Calculated properties

HISS run on diamond cubic Si (Fd-3m), interstitial Mo atom (Mo_i), overall spin moment 1 μB when the defect charge is +1, 0 μB when it is 0 (remark: from an extrapolated curve; such barriers missed their lab check, and real ones can be far lower) finished: classical barrier for hole capture at charge state 0 (configuration-coordinate diagram) = 0.57 eV